Computed values

1. amorphous SiO2 film surface with an areal OH density of 4.1/nm², reaction O-H* + Ru(dmbd)(CO)3 → O-Ru(CO)3(dmbd·H)* (Ru(dmbd)(CO)3 = tricarbonyl(2,3-dimethylbutadiene)ruthenium) at a full inhibitor layer of bis(dimethylamino)dimethylsilane (bound by SiMe2(NMe2)2 + H* → SiC4H12N* + C2H7N; 2.1 per nm²), less one molecule per cell,, 1.45 nm² cell, gas at 10 Pa: transition-state theory on optB88-vdW//r²SCAN+rVV10 (remark: not checked against measurements; one patch of a glass that a learned potential made; the reference layer relaxed to a lower form; the slab has a lower form; with estimated vibrations) log10(net TOF / s⁻¹) at 150 °C, without competing reactions -18.8, log10(net TOF / s⁻¹) at 250 °C, without competing reactions -15.9, log10(net TOF / s⁻¹) at 350 °C, without competing reactions -13.9
2. bare Ru(0001), reaction Ti(NMe2)4 → C8H23N4Ti* + H* (by C-H scission; Ti(NMe2)4 = tetrakis(dimethylamido)titanium), 1.01 nm² cell, gas at 10 Pa: transition-state theory on r²SCAN+rVV10 (remark: this method missed its lab check on sticking probabilities; crowded by its periodic images) log10(net TOF / s⁻¹) at 150 °C, without competing reactions 4.2, log10(net TOF / s⁻¹) at 250 °C, without competing reactions 4.2, log10(net TOF / s⁻¹) at 350 °C, without competing reactions 4.1, log10(net TOF / s⁻¹) at 450 °C, without competing reactions 4.1
3. amorphous Si3N4 with 4.3 NH2 and 4.3 NH per nm², reaction [C4H10O3Si]H* + HfCp(NMe2)3 → [C4H10O3Si]Hf(C5H5)(NMe2)2* + HNMe2 (HfCp(NMe2)3 = (cyclopentadienyl)tris(dimethylamido)hafnium) at a full inhibitor layer of butyltrihydroxysilane (bound by Si(nBu)(OH)3 + NH2* → SiC4H11O3* + NH3; 3.4 per nm²), less one molecule per cell,, 1.16 nm² cell, gas at 10 Pa: transition-state theory on rev-vdW-DF2//r²SCAN+rVV10 (remark: not checked against measurements; its edge-sharing tetrahedra may be unusually reactive; one patch of a glass that a learned potential made; the reference layer relaxed to a lower form; the slab has a lower form; with estimated vibrations) log10(net TOF / s⁻¹) at 150 °C, without competing reactions 4.1, log10(net TOF / s⁻¹) at 250 °C, without competing reactions 4.0, log10(net TOF / s⁻¹) at 350 °C, without competing reactions 3.5